PET-OMat-S (machine-learned potential) gives RePd₅Pb [P4/mmm, No. 123] a single-crystal elastic constant C44 of 38.72 GPa, an isotropic Poisson ratio (VRH) of 0.342, a longitudinal sound velocity v_l (polycrystalline) of 3.879 km s⁻¹, a polycrystalline shear wave velocity of 1.901 km s⁻¹ and a Debye characteristic temperature from elastic data of 244.1 K.
Stillinger-Weber (force field) predicts that Cd₄ZnS₅ [I4̄m2, No. 119] has a single-crystal elastic constant C44 of 37.37 GPa, an isotropic Poisson ratio (VRH) of 0.262, a longitudinal sound velocity v_l (polycrystalline) of 4.934 km s⁻¹, a polycrystalline shear wave velocity of 2.802 km s⁻¹ and a Debye characteristic temperature from elastic data of 322.8 K.
PET-MAD-S 1.6 (machine-learned potential) predicts that Cs₂TaCl₄I₂ [I4/mmm, No. 139] has a single-crystal elastic constant C44 of 8.82 GPa, an isotropic Poisson ratio (VRH) of 0.249, a longitudinal sound velocity v_l (polycrystalline) of 2.154 km s⁻¹, a polycrystalline shear wave velocity of 1.246 km s⁻¹ and a Debye characteristic temperature from elastic data of 125.3 K.
PET-OMat-S (machine-learned potential) gives Pt₈Sn [I4/mmm, No. 139] a single-crystal elastic constant C44 of 55.38 GPa, an isotropic Poisson ratio (VRH) of 0.419, a longitudinal sound velocity v_l (polycrystalline) of 3.750 km s⁻¹, a polycrystalline shear wave velocity of 1.397 km s⁻¹ and a Debye characteristic temperature from elastic data of 187.1 K.